Computed values

Calculations on Zr5CdPb3 (P63/mcm) with PBEsol, Reuss's bound at 300 K yield a Reuss bulk modulus at 300 K by PBEsol of 103.8 GPa.
With isotropic Eliashberg theory in PBEsol, we obtain for LaTh3C3N (Pm-3m) a superconducting temperature by isotropic Eliashberg theory of 2.7 K.
With DFT-HSE06, we obtain for Na5As2H (R3m) a computed least direct gap of 1.05 eV.
With DFT-r2SCAN, we obtain for dolomite-type BaTi(BO3)2 (R-3) a ratio of the heavier carrier's mean mass to the lighter one's of 1.09.